First-principles data

When a randomly mixed alloy of Sr<sub>0.75</sub>Ca<sub>0.25</sub>Ta<sub>2</sub>O<sub>6</sub> [Pnma] is calculated with r²SCAN, the mixing energy is 3.1 meV/atom, the interaction parameter is 0.150 eV per shared site, the density is 7.58 g/cm³ and the volume above Vegard's law is 0.1 %.